Calculated properties

DFT-HSE06 gives usovite-type Ba₂CaCuCr₂F₁₄ a largest sphere-integrated Cr moment magnitude of 2.40 μB and a largest sphere-integrated Cu moment magnitude of 0.82 μB.

DFT-HSE06 gives SrLaMnFeO₆ (Cm) a largest sphere-integrated Fe moment magnitude of 3.96 μB and a largest sphere-integrated Mn moment magnitude of 2.76 μB.